DFT results

HSE06-D3(BJ)//r2SCAN+rVV10 predicts that the ligand transfer F* + HCOOH → HCOO* + HF, which hands HCOO to a top Zr atom (originally bonded to 5 F and 3 O) on fluorinated ($\bar{1}$11) facet of m-ZrO$_{2}$ carrying 18.0 F per square nanometre (1.33 nm^2 surface supercell) (remark: not checked against measurements; the product has a lower form; the starting site has a lower form; the surface is metastable, as it has a lower form) has a reaction energy (from the separated reactants to the separated products) of 0.20 eV and a desorption energy of the gaseous product of 0.51 eV. rev-vdW-DF2 predicts that the dissociation of SiCl$_{3}$F* into SiCl$_{3}$* and F* on the Si-terminated HfSi(210) surface (lattice parameters b < c < a) (remark: not checked against measurements) has a reaction energy (each species adsorbed separately) of -1.81 eV. RPBE//rev-vdW-DF2 gives the surface reaction Zr(C$_{2}$H$_{5}$)F$_{3}$* → Zr(C$_{2}$H$_{4}$)F$_{3}$* + H* on aluminum-terminated D023-ZrAl$_{3}$(110) (remark: this method puts whole depositions too far uphill) a reaction energy (each species adsorbed separately) of 0.13 eV. rev-vdW-DF2 gives the reaction CHCCH* → CHC* + CH* on Ir(100) (remark: not checked against measurements) a reaction energy (each species adsorbed separately) of -0.79 eV. optB88-vdW//rev-vdW-DF2 gives the reaction Ni(tmeda)* → Ni* + tmeda* on Ni/Si-terminated NiSi(010) (axes b < a < c) (tmeda: tetramethylethylenediamine) (remark: this method puts whole depositions too far uphill) a reaction energy (each species adsorbed separately) of 0.35 eV. RPBE//rev-vdW-DF2 gives Si$_{2}$H$_{6}$* → 2 SiH$_{3}$* on Si-terminated NbSi$_{2}$(10$\bar{1}$2) with 13.7 nm⁻² of preadsorbed Si (cell cross-section 1.53 nm^2) (remark: not checked against measurements; the layer has a lower arrangement that the search missed) a reaction energy (each species adsorbed separately) of -1.13 eV. optB88-vdW//rev-vdW-DF2 gives the elementary step CH$_{3}$CH$_{2}$OH(ad) → CH$_{3}$CH$_{2}$O(ad) + H(ad) on acac-modified Mo(110) (ligand density 2.3 nm⁻²) (1.75 nm² cell, acac: acetylacetonate) (remark: not checked against measurements; the layer has a lower arrangement that the search missed) a reaction energy (each species adsorbed separately) of -1.38 eV. RPBE//rev-vdW-DF2 predicts that the reaction CoH(PF3)3* → CoH(PF3)2* + PF3* on Co/Si-terminated CoSi2(110) (remark: this method puts whole depositions too far uphill) has a reaction energy (each species adsorbed separately) of -0.78 eV. RPBE//rev-vdW-DF2 gives the reaction HI* → H* + I* on Rh(111) precovered with 9.9 CO per nm² (1.01 nm² cell) (remark: not checked against measurements; the layer rearranges into a higher form than its reference, and a lower one may exist) a reaction energy (each species adsorbed separately) of -1.17 eV. RPBE//rev-vdW-DF2 predicts that the reaction CH2C(O)CHCHCHCH* + O* → CH2C(O)CHCHCHC* + OH* on Pt(111) (remark: not checked against measurements) has a reaction energy (each species adsorbed separately) of 0.31 eV. HSE06-D3(BJ)//r2SCAN+rVV10 predicts that the reaction BH2* → BH* + H* (decomposition of an adsorbed fragment; the group's H moves to a surface Ge atom that is three or more bonds from its site, and its B atom bonds to a surface Ge atom that is two bonds from its site) at the two atoms of one dimer (Ge-BH2 and Ge-H) on otherwise clean Ge(001) surface in its 2×1 reconstruction under −1.5% in-plane strain (periodic surface cell, 2.48 nm²) (remark: not checked against measurements; a state with two lone dangling bonds may have a lower, spin-polarized form; the surface rearranged as it relaxed) has a reaction energy of 0.58 eV. r2SCAN+rVV10 gives the etch step (*Si)2(*SiCl)GeCl + H(g) → (*Si)(*SiCl)GeHCl + *Si• (H• breaking the Ge-Si back bond, from the Ge side) on dimerized Si$_{0.5}$Ge$_{0.5}$(100)-(2×1) with all dimer atoms singly capped by chlorine (one Ge whose initial neighbour distances are Cl 2.16, Si 2.40, Si 2.41, Si 2.46 Å, with the 2.41 Å bond the one that breaks, in a 1.22 nm² cell) (remark: not checked against measurements; one random arrangement of the alloy; the product isn't quite the equation's) a reaction energy (from the separated reactants to the product, at the best site found) of -0.89 eV.